Calculated properties

r2SCAN predicts that CeNiPd₆ (Fm3̄m) has a theoretical density of 11.03 g/cm³, a formation energy ΔE_cp relative to the most competing phases of 58 meV atom⁻¹, a cohesive energy E_c of 4.57 eV per atom and a total DOS at the Fermi energy of 0.43 per eV per atom.

r2SCAN+rVV10 gives 2H-tungsten(IV) telluride a theoretical density of 9.46 g/cm³, a formation energy ΔE_cp relative to the most competing phases of 30 meV atom⁻¹ and a cohesive energy E_c of 4.55 eV per atom. As measured, WTe2 (Pmn21) has a density of 9.43 g/cm³.

r2SCAN gives LuPd₂Ge (Pnma) a theoretical density of 10.86 g/cm³, a formation energy ΔE_cp relative to the most competing phases of -7 meV atom⁻¹, a cohesive energy E_c of 5.01 eV per atom and a total DOS at the Fermi energy of 0.28 per eV per atom.

r2SCAN gives CuTaS₂ (Pnma) a theoretical density of 7.81 g/cm³, a formation energy ΔE_cp relative to the most competing phases of 88 meV atom⁻¹ and a cohesive energy E_c of 5.31 eV per atom.

r2SCAN predicts that Mg8Rh2Pt3Sn3 (Pm-3m) has a theoretical density of 7.97 g/cm³, a cohesive energy E_c of 3.68 eV per atom and a total DOS at the Fermi energy of 0.364 per eV per atom.

r2SCAN+U predicts that TlFe₂F₇ (P2₁) has a theoretical density of 4.79 g/cm³ and a formation energy ΔE_cp relative to the most competing phases of 30 meV atom⁻¹.

r2SCAN+rVV10 gives carbon (C) (R3̄m) a theoretical density of 2.22 g/cm³, a formation energy ΔE_cp relative to the most competing phases of 6 meV atom⁻¹, a cohesive energy E_c of 7.70 eV per atom and a total DOS at the Fermi energy of 0.01 per eV per atom. Experimentally, C (diamond, Fd-3m) has a cohesive energy of 713 kJ/mol (heat of vaporisation). Experimentally, C (graphite, P63/mmc) has a density of 2.25 g/cm³ (fibre).

r2SCAN gives RaPa₂O₆ (P3̄m1) a theoretical density of 9.46 g/cm³ and a cohesive energy E_c of 7.17 eV per atom.

r2SCAN predicts that calcium carbodiimide (CaCN₂) (Cmc2₁) has a theoretical density of 2.88 g/cm³, a formation energy ΔE_cp relative to the most competing phases of 293 meV atom⁻¹ and a cohesive energy E_c of 5.55 eV per atom. Experimentally, CaCN2 (trigonal, R-3m) has a density of 2.29 g/cm³ (293 K).

PBE gives Zr₃Cu₄Si₆ (I4/mmm) a theoretical density of 5.87 g/cm³, a formation energy ΔE_cp relative to the most competing phases of -26 meV atom⁻¹, a cohesive energy E_c of 5.15 eV per atom and a total DOS at the Fermi energy of 0.23 per eV per atom.

r2SCAN gives YMg₂F₇ (P3̄1m) a theoretical density of 4.03 g/cm³, a formation energy ΔE_cp relative to the most competing phases of 186 meV atom⁻¹ and a cohesive energy E_c of 5.28 eV per atom.

PBE gives Ag₂Ba₉Se₈ (R3̄m) (without spin polarization) a theoretical density of 5.05 g/cm³, a cohesive energy E_c of 4.05 eV per atom and a total DOS at the Fermi energy of 0.09 per eV per atom.

PBE predicts that thallous arsenate (Tl₃AsO₄) (P6₃mc) has a theoretical density of 7.03 g/cm³, a formation energy ΔE_cp relative to the most competing phases of 35 meV atom⁻¹ and a cohesive energy E_c of 3.72 eV per atom.

r2SCAN gives La₂NH₃ (R3m) a theoretical density of 5.07 g/cm³, a formation energy ΔE_cp relative to the most competing phases of 29 meV atom⁻¹ and a cohesive energy E_c of 4.25 eV per atom.

r2SCAN gives LiLaTi2O6 (Pmmm) a theoretical density of 4.77 g/cm³, a formation energy ΔE_cp relative to the most competing phases of 47 meV atom⁻¹ and a cohesive energy E_c of 6.51 eV per atom.

r2SCAN predicts that niobium(V) oxynitride (NbON) (I4₁md) has a theoretical density of 5.17 g/cm³ and a cohesive energy E_c of 6.59 eV per atom.